Ca1 Cu4 Rh1 (F-43m), keeping the CaAgCu4 lattice
functional: vdW-DF2
near-Fermi-level density of states (DOS, window half-width ≈ 0.2 eV): 0.415 states/eV per atom

Cr1 Cu1 Te4 (P2/m), under biaxial strain of +3% in the (100) plane
functional: MS0
near-Fermi-level density of states (DOS, window half-width ≈ 0.2 eV): 0.259 states/eV per atom
spin polarisation in the vicinity of the Fermi level: -28.31 %
highest spin moment of any atom: 3.052 μ_B